DFT results

CsBiZnTe3 in Cmcm, orthorhombic, 300 K; r2SCAN+rVV10; median speed (heat carriers along the worst direction) 0.80 km/s; median lifetime (heat carriers along the worst direction) 18 ps
CuBSe2 in C2/m, monoclinic, 300 K; DFT (r2SCAN); median speed (heat carriers along the best direction) 1.5 km/s; median lifetime (heat carriers along the best direction) 3.3 ps
Rb2TiO3 in Cmce, orthorhombic, 300 K; DFT (r2SCAN); median speed (heat carriers along the worst direction) 1.6 km/s; median lifetime (heat carriers along the worst direction) 7.1 ps
WMo3Se8 in P-6m2, hexagonal, 600 K; r2SCAN+rVV10; median speed (heat carriers along the best direction) 2.4 km/s; median lifetime (heat carriers along the best direction) 18 ps
Al3AsSe3 in Cm, monoclinic, 600 K; r2SCAN+rVV10; median speed (heat carriers along the worst direction) 1.6 km/s; median lifetime (heat carriers along the worst direction) 20 ps
NdZnSbO in P4/nmm, tetragonal, 600 K; DFT (r2SCAN); median speed (heat carriers along the best direction) 1.7 km/s; median lifetime (heat carriers along the best direction) 2.3 ps
PrP5 in P21/m, at 300 K; DFT (r2SCAN); median speed (heat carriers along the worst direction) 1.6 km/s; median lifetime (heat carriers along the worst direction) 17 ps
Ca3AlAs3 in Pnma, orthorhombic, 600 K; DFT (r2SCAN); median speed (heat carriers along the best direction) 1.8 km/s; median lifetime (heat carriers along the best direction) 2.7 ps